Calculated properties

At the rev-vdW-DF2//r²SCAN+rVV10 level, the reaction BuPO3H2 → O2P(OH)Bu* + H* (by O-H scission; BuPO3H2 = butylphosphonic acid) on amorphous WO₃ with 4.1 OH/nm² (model of the native oxide on W) (1.46 nm² supercell) (remark: not checked against measurements; one patch of a glass that a learned potential made; the product is barely a minimum) shows a reaction energy from the separated reactants to the adsorbed products of -1.07 eV.
At the optB88-vdW//rev-vdW-DF2 level, SiHF(a) → SiF(a) + H(a) on the Rh(111) facet (remark: not checked against measurements) shows a reaction energy at infinite separation of the adsorbed species of -0.82 eV.
According to optB88-vdW//rev-vdW-DF2, CH₃N(C)CH₂CNCH(a) → CH₃N(C)CH₂CNC(a) + H(a) on the Ni(111) facet (remark: not checked against measurements) has a reaction energy at infinite separation of the adsorbed species of -0.18 eV.
According to r²SCAN+rVV10//rev-vdW-DF2, C₂H₅(a) → CH₃CH(a) + H(a) on the Si-terminated (111) face of TiSi₂, Strukturbericht C54 (remark: not checked against measurements) has a reaction energy at infinite separation of the adsorbed species of 0.42 eV.
At the r²SCAN+rVV10//rev-vdW-DF2 level, CH₃CCCCH(a) → CH₂CCCCH(a) + H(a) on the Mo(110) facet (remark: not checked against measurements) shows a reaction energy at infinite separation of the adsorbed species of 0.02 eV.
At the r²SCAN on r²SCAN+rVV10 geometries level, the reaction Si-O + HF → Si-F + H-O of one molecule with one Si-O bond in borosilicate glass (Si₃₀B₈O₇₂ model, Si:B = 15:4) (at a typical Si–O–Si linkage of 126°, breaking bond 1.63 Å, target Si bonded to 4 O, leaving O to 2 Si) (remark: the same calculation in r2SCAN+rVV10 missed its lab check on reaction energies; the glass is a bond-switching model) shows an E(product) − E(empty glass) − E(free molecule) of 0.37 eV.
According to rev-vdW-DF2, the dissociation of adsorbed CH₃CH into adsorbed CH₂CH and H on Mo/Si-terminated tetragonal MoSi₂(110) (remark: not checked against measurements) has a reaction energy at infinite separation of the adsorbed species of 0.16 eV.
At the rev-vdW-DF2//r²SCAN+rVV10 level, the reaction O-[C3H9Si]* + MoCl5 → O-MoCl4* + [C3H9Si]Cl at a full inhibitor layer of (dimethylamino)trimethylsilane (bound by SiMe3(NMe2) + H* → SiC3H9* + C2H7N; 3.0 per nm²), less one molecule per cell, on hydroxylated monoclinic ZrO₂(1̄11) facet bearing 4.5 bridging OH groups per square nanometer (1.33 nm² supercell) (remark: not checked against measurements; other bonds change too) shows a reaction energy from the separated reactants to the adsorbed products of -2.54 eV and an E(separated products) − E(separated reactants) of -2.10 eV.